Calculated properties

crystal & symmetry & method & electrons per atom (filled shells, Y 4d) & band centre from the Fermi level (filled shells, Y 4d) [eV] & electrons per atom (filled shells, Co 3d) & band centre from the Fermi level (filled shells, Co 3d) [eV] \\
\hline
CoY₃ & Pnma & r²SCAN & 2.1 & -1.31 & 7.9 & -1.68 \\